Calculated properties

compound  system  method  remark  equilibrium charge state for E$_{F}$ at E$_{V}$ of β-Ga$_{2}$O$_{3}$ [e]  equilibrium charge state for E$_{F}$ at E$_{C}$ of β-Ga$_{2}$O$_{3}$ [e]
W on Ga's site with added H near the interface of amorphous SiO2 on β-Ga2O3(-201)  2.6 Å into the β-Ga2O3 from interface 1  HSE06  one site in one model; shallow levels aren't counted; includes a wider rearrangement of the stack; its depth differs with its charge  4  0.00
W on Ga's site with added H near the interface of amorphous Al2O3 on β-Ga2O3(-201)  β-Ga$_{2}$O$_{3}$, 2.3 Å from interface 1  HSE06  one site in one model; shallow levels aren't counted; the passivant doesn't stay bonded at the defect; its depth differs with its charge  4  2